Calculated properties

Formula, Case, Functional, Remark, Infrared intensity per cell for polarization perpendicular to the surface [km/mol]
α-cristobalite SiO2(101) with a single-silanol density of 4.9 nm⁻², "band of the O-H stretch of OH bonded to Ga and Si (one mode per cell) at the reacting site after the step Ga-O-H* + HfCl4 → Ga-O-HfCl3* + HCl (earlier: GaMe3 binds at O-H and loses Me as CH4, then H2O replaces the grafted group's Me with OH, releasing CH4 (twice)), lateral cell size 1.6 nm²", r2SCAN+rVV10, not checked against measurements; the product may have lower forms, 21